Simulation summary

When a stack of amorphous SiO2 between Mo(110) electrodes with 1.8 more O per nm² (interface 2) is calculated with r2SCAN meta-GGA (remark: one small model of the interface; the same calculation in HSE06 failed its lab check on electron barriers), the hole barrier Φ_h (E_F to oxide VBM) is 3.80 eV.
We ran binary-encounter-Bethe (BEB) theory on Hartree-Fock orbitals with an ωB97M-V threshold on gaseous VI2 (name: vanadium diiodide) (remark: not checked against measurements; its ionization threshold is unsure; Hartree-Fock's electronic state may differ from DFT's) and found that its k_iz (Maxwellian, T_e = 2 eV) is 1.2e-15 m³/s, its k_iz (Maxwellian, T_e = 3 eV) is 7.6e-15 m³/s, its k_iz (Maxwellian, T_e = 5 eV) is 3.8e-14 m³/s and its k_iz (Maxwellian, T_e = 10 eV) is 1.5e-13 m³/s.
When the thermal ALD cycle RuCl4 → purge → AlH(CH3)2 → purge for RuAl on the Al-terminated (100) surface of RuAl (doses: 10 Pa for 2 s then 100 Pa for 10 s, with 5 s purges) is calculated with a mean-field microkinetic model on r2SCAN+rVV10//rev-vdW-DF2 (worse than guessing on published processes) (remark: this model missed its lab check; growth from the precursor alone may be false; the precursor may be bound too weakly, as this method favours another spin; the cycles deposit an excess of the co-reactant's metal, off the film's composition; the amount may depend on the film's assumed reach; the co-reactant alone keeps depositing its own metal; the outcome rests on a by-product's vapour pressure, which is very unsure), the net Al GPC at 400 °C is 130 atoms/nm² and the net Ru GPC at 400 °C is 9.1 atoms/nm².
When the acid hydrolysis of the Si-O bond in Si(OH)F2-OH by aqueous H3O⁺ (explicit solvation by 3 further H2O, 1 mol dm⁻³ etchant, by an associative mechanism) is calculated with PBE0-D3(BJ)/SMD//B3LYP-D4 (remark: this method missed its lab check; probably too high, as the hydronium must stay beside the bond), the Gibbs free energy of the product complex relative to the separated reactants at 25 °C is 24.6 kJ mol⁻¹.
We ran LAK on r2SCAN geometries on an O atom (neighbours Ga at 1.86 Å (which has 4 O), Zn at 2.06 Å (5 O), Zn at 2.13 Å (4 O), Zn at 2.15 Å (4 O); 2.4 Å from the defect) at interstitial H (charge 0; as H on metal; nearest metals Zn at 1.7 Å, Zn at 1.7 Å, Zn at 2.6 Å, Zn at 2.7 Å and Zn at 3.0 Å) in a-InGaZnO4 (cooling rate 270 K/ps) (remark: a learned potential made the glass; this form is never the stable one in HSE06) and found that its ¹⁷O isotropic hyperfine coupling constant is -38.3 MHz, its smallest-magnitude ¹⁷O A-tensor principal component is -24.3 MHz, its intermediate-magnitude principal value of the ¹⁷O hyperfine tensor is -24.3 MHz and its ¹⁷O hyperfine principal value (largest in magnitude) is -66.2 MHz.
We ran rev-vdW-DF2 on the Mo(111) surface with a 2,4-pentanedionate adlayer (1.2 nm² cell, acac: acetylacetonate) (remark: not checked against measurements; a forced packing, past saturation) and found that its average formation energy per adsorbate at a coverage of 5.0 nm⁻², relative to gas-phase CH4, H2O and H2 is 4.34 eV.
We ran LAK ΔSCF on r2SCAN geometries on a metal with a share of the trapped electrons at an O vacancy (charge 0) in amorphous Ga-Zn oxide (Ga:Zn = 5:1) (remark: not checked against measurements; a learned potential made the glass) and found that its Ga 2p core-level shift (CLS) averaged over 14 Ga sites and referenced to the mean Ga binding energy in the defect-free film is -0.28 eV, its minimum Ga 2p core-level binding-energy shift over 14 Ga sites (relative to the Ga mean in the defect-free film) is -0.69 eV, its ΔBE(Ga 2p) relative to the Ga mean in the defect-free film (max of 14 Ga sites) is 0.30 eV, its intersite spread in the chemical shift of the Ga 2p photoelectron binding energy (1σ, restricted to the 14 sites where that atom is Ga) is 0.29 eV, its Ga 2p core-level shift (CLS) averaged over the 11 sites with 3 O as bonded neighbours and referenced to the mean Ga binding energy in the defect-free film is -0.35 eV and its Ga 2p core-level shift (CLS) averaged over the 3 sites with 4 O as bonded neighbours and referenced to the mean Ga binding energy in the defect-free film is -0.02 eV.
When gaseous Ru(OAc) (name: (acetato)ruthenium) is calculated with ωB97M-V//ωB97X-D3(BJ) (remark: not checked against measurements), the vertical IE is 7.97 eV, the adiabatic IE is 7.38 eV and the electron affinity E(optimized neutral) − E(optimized anion) is 0.86 eV.
When an O atom (bonded to 1 In, 1 Ga and 2 Zn at 1.84 to 2.14 Å) in amorphous phase of In-Ga-Zn-O with 1:4:1 cation stoichiometry (melt-quench model no. 2, without defects) is calculated with r2SCAN with semicore states (remark: such values missed their lab check; a learned potential made the glass), the C_Q(¹⁷O) is 3.13 MHz.
We ran transition-state theory on optB88-vdW//r2SCAN+rVV10 on RuO4 adsorbed on a full inhibitor layer of aniline (bound by aniline → C6H6N* + ½ H2; 1.9 per nm²) on pristine Ru(0001) (A = 1.57 nm², P = 10 Pa) (remark: not checked against measurements; with estimated vibrations) and found that its log10 of the equilibrium fractional coverage of the molecular (non-dissociated) precursor state at 250 °C, ignoring its reactions is 0.0.
When the gas-phase dissociative electron attachment e⁻ + GeCl2(OtBu) → GeCl2 + OtBu⁻ is calculated with r2SCAN-D4//ωB97X-D3(BJ) (remark: not checked against measurements), the 0 K thermochemical limit for the reaction is 0.09 eV.
We ran rev-vdW-DF2 on an adatom of Cl on free-standing monolayer 1T-SnS2 and found that its preferred charge state when the Fermi level lies at the middle of the band gap is 1 e.